Calculated properties

With r2SCAN+U, we obtain for NiCoO2 in R-3m a largest atomic magnetic moment of 2.59 Bohr magnetons, a saturation magnetization of 0.31 T and an energy gain of the FM state over the most stable alternative spin configuration of -86 meV per magnetic atom.

With the study of a defect in HSE06 (in r2SCAN's lattice), we obtain for the point defect Zr_{Sc} in LaScO3 in R3c a HSE06 zirconium donor ionization energy of 0.58 eV, a HSE06 defect acceptor level above the VBM of 5.40 eV and a HSE06 ionization energy of the deepest defect level, measured from the nearer band edge of 0.58 eV.

Calculations on Fe7Ni8Ge8 in F-43m with r²SCAN yield a formation enthalpy of -0.1 eV/atom.

With r²SCAN, we obtain for the Zr6In2C (301) surface in Fm-3m a workfunction of 3.7 eV.

Calculations on ScB3O6 in P6_3/m with diffusion Monte Carlo on cohesion (with LDA's fixed nodes) yield an atomisation energy per atom calculated with diffusion QMC of 6.72 eV/atom.

With r2SCAN+U, we obtain for Sr2CuNi2GaTe2O12 in P-1 a magnetization M of 0.0 Bohr magnetons per atom.

Calculations on RhGeO4 in Cmmm with r²SCAN yield a density of 6.67 g/cc, a decomposition energy (negative if stable) of 69 meV/atom, a cohesive energy Ec of 4.76 eV/atom and a DOS at the Fermi level of 0.13 per eV per atom.

Calculations on LiLaAg15Ga8Al7Se32 in P1 with HSEsol yield a density of 5.35 g/cc and a decomposition energy (negative if stable) of 27 meV/atom.